Computed values

Crystal	Space group	Theory	Result
zinc-blende MgSe	F-43m	PBEsol, with HSE06's band energies	acoustic phonons' share of the holes' resistance, to the nearest 5% 25 %; momentum relaxation time of holes 13 fs; hole mobility from full matrix elements, along the best axis 17 cm²/(V s); size of the Seebeck coefficient with 10¹⁸ holes per cm³, by that model 540 μV/K; holes' density-of-states mass on HSE06's bands 2.11 mₑ; weighted hole mobility 52 cm²/(V s)
cubic CaHfF6	Fm-3m	PBEsol, with HSE06's band energies	acoustic phonons' share of the holes' resistance, to the nearest 5% 10 %; momentum relaxation time of holes 2 fs; hole mobility from full matrix elements, along the best axis 0.0 cm²/(V s); size of the Seebeck coefficient with 10¹⁸ holes per cm³, by that model 790 μV/K; holes' density-of-states mass on HSE06's bands 16.34 mₑ; weighted hole mobility, the mobility times the density-of-states mass to the power 3/2 31 cm²/(V s)
tetragonal CuAl3P2Se2	P-4m2	PBEsol, with HSE06's band energies	acoustic phonons' share of the holes' resistance, to the nearest 5% 5 %; momentum relaxation time of holes 31 fs; hole mobility along c, where the crystal is tetragonal, trigonal or hexagonal 36 cm²/(V s); hole mobility from full matrix elements, along the best axis 61 cm²/(V s); size of the Seebeck coefficient with 10¹⁸ holes per cm³, by that model 510 μV/K; holes' density-of-states mass on HSE06's bands 1.40 mₑ
wurtzite BeSe	P63mc	PBEsol, with HSE06's band energies	acoustic phonons' share of the holes' resistance, to the nearest 5% 15 %; momentum relaxation time of holes 110 fs; hole mobility along c, where the crystal is tetragonal, trigonal or hexagonal 160 cm²/(V s); hole mobility from full matrix elements, along the best axis 390 cm²/(V s); size of the Seebeck coefficient with 10¹⁸ holes per cm³, by that model 370 μV/K; holes' density-of-states mass on HSE06's bands 0.56 mₑ
CdGeP2 chalcopyrite	-	PBEsol, with HSE06's band energies	acoustic phonons' share of the holes' resistance, to the nearest 5% 10 %; momentum relaxation time of holes 120 fs; hole mobility along c, where the crystal is tetragonal, trigonal or hexagonal 860 cm²/(V s); hole mobility from full matrix elements, along the best axis 860 cm²/(V s); size of the Seebeck coefficient with 10¹⁸ holes per cm³, by that model 320 μV/K; holes' density-of-states mass on HSE06's bands 0.35 mₑ
SiSe2	P42/nmc	PBEsol, with HSE06's band energies	acoustic phonons' share of the holes' resistance, to the nearest 5% 5 %; momentum relaxation time of holes 9 fs; hole mobility along c, where the crystal is tetragonal, trigonal or hexagonal 0.0 cm²/(V s); hole mobility from full matrix elements, along the best axis 28 cm²/(V s); size of the Seebeck coefficient with 10¹⁸ holes per cm³, by that model 620 μV/K; holes' density-of-states mass on HSE06's bands 4.90 mₑ
tetragonal CdZnGe2P4	I-4	PBEsol, with HSE06's band energies	acoustic phonons' share of the holes' resistance, to the nearest 5% 15 %; momentum relaxation time of holes 80 fs; hole mobility along c, where the crystal is tetragonal, trigonal or hexagonal 340 cm²/(V s); hole mobility from full matrix elements, along the best axis 340 cm²/(V s); size of the Seebeck coefficient with 10¹⁸ holes per cm³, by that model 410 μV/K; holes' density-of-states mass on HSE06's bands 0.62 mₑ
chalcopyrite BeGeP2	-	PBEsol, with HSE06's band energies	acoustic phonons' share of the holes' resistance, to the nearest 5% 20 %; momentum relaxation time of holes 100 fs; hole mobility along c, where the crystal is tetragonal, trigonal or hexagonal 380 cm²/(V s); hole mobility from full matrix elements, along the best axis 430 cm²/(V s); size of the Seebeck coefficient with 10¹⁸ holes per cm³, by that model 420 μV/K; holes' density-of-states mass on HSE06's bands 0.61 mₑ